| Compound | Functional | Remark | k_terrace per path for hopping (T = 100 °C) [s⁻¹] | k_terrace per path for hopping (T = 250 °C) [s⁻¹] | k_terrace per path for hopping (T = 400 °C) [s⁻¹] |
|---|---|---|---|---|---|
| single adatom of Bi at a step of type A (square microfacet) on Pd(111) | transition-state theory on RPBE with PBEsol's prefactor | the same calculation in r2SCAN+rVV10 missed its lab check on barriers; the slab's magnetism may be an artefact; only a scale, as the barrier is under 3 kT | 9.8e+10 | 2.1e+11 | 3.3e+11 |